Calculated properties

PBEsol on HSE06 geometries gives Ni on Si's site in zinc-blende SiGe (space group F-43m) (an ordered alloy, charge -1, spin 1/2, about Cs symmetry, nucleus: Ni with 4 Ge at 2.29 to 2.35 Å, part of the defect and with the most spin) (remark: transition-metal guests' couplings missed their lab check; not the lowest state that a search found; not HSE06's ground state; much of the isotropic part may be the PAW potential's error; the orbital term is left out, and may be large) an A_iso(⁶¹Ni) of 7.39 MHz.